First-principles data

[r²SCAN] zirconium zinc nitride (Zr2ZnN) (space group #63), (0 1 0)-oriented surface: work function = 4.67 eV
[r²SCAN] tantalum niobium oxide (TaNbO5) (space group #62), (2 0 1)-oriented surface: ionization energy = 7.40 eV
[HSE] bismuth oxysulfide (Bi2O2S) (space group #58): calculated band gap = 1.60 eV
[the study of a defect (r2SCAN, against HSE06's band edges)] strontium tungsten oxide (Sr3W2O9) (space group #15), Br interstitial (Br_i): defect's formation energy in mid-gap, under the growth that favours it = 4.83 eV, interstitial's formation energy in mid-gap, from its element = 3.75 eV
[r²SCAN] SrTa2O3(PO4)2(0001) surface (space group #166): ionization energy = 5.60 eV
[r²SCAN] δ-titanium nitride(1 0 0) surface: adsorption energy of F by r2SCAN = -1.659 eV
[r2SCAN+rVV10] Y6GaTe3Se2 (space group C2/m): volume = 26.8 Å³/atom
[r²SCAN] CaCu5-type LaCu5 (space group #191): root-mean-square Fermi velocity = 4.96 10⁵ m/s, plasma frequency along a = 4.15 eV, plasma frequency along b = 4.15 eV, plasma frequency along c = 6.58 eV
[r²SCAN] Nb5SiB2 (space group #140): shear modulus = 157 GPa, Young's modulus = 384 GPa
[r²SCAN] ZrMoO5 (space group C2/c): volume = 16.5 Å³/atom
[r²SCAN] Ba2CoO4 (space group I4/mmm): net moment = 0.00 μB/atom
[r²SCAN] MgMn6Sn6 (space group P6/mmm), (0001) surface (remark: on (0001), O next to Mg, H to Mn): barrier to splitting adsorbed H2O in r2SCAN = 0.62 eV, transition-state energy for splitting H2O in r2SCAN = -0.494 eV